ordered Mg0.75Cd0.25Br2 in R-3m, no. 166; r²SCAN + spin-orbit coupling; SOC-induced valence-band spin splitting: 0.00 meV; valence-band spin-splitting coefficient α: 0.00 eV Å; spin-orbit-induced spin splitting in the conduction band: 0.00 meV; spin-splitting parameter α of the conduction band: 0.00 eV Å
epsilon-Ni3N; r2SCAN meta-GGA; interband imaginary permittivity ε″ at 3 eV: 15; interband imaginary permittivity ε″ at 5 eV: 7.3